First-principles data

Crystal & Space group & Case & Functional & Adsorption energy of OH by HSE06 [eV] \\
\hline
(0001) GeNiO6Te surface & P312, No. 149 & slab: large & the study of adsorption in HSE06 (starting from r²SCAN's structures) & 1.60 \\